Computed values

## LaIn₃ (Pm-3m, no. 221)
LDA results
remark: doubtful
avg. Fermi velocity vF: 5.869 10⁵ m/s

## GeBi₂Se₂Te₂ (I-4m2, no. 119)
PBE results
volume: 31.8 Å³ per atom